Compound	Space group	Case	Method	Remark	Energy difference ΔE with respect to the unstrained lattice [meV per atom]
Mg$_{3}$FeSi$_{2}$O$_{8}$	Pmc2$_{1}$	+2% isotropic strain within the (001) plane	DFT-r2SCAN	doubtful	7.162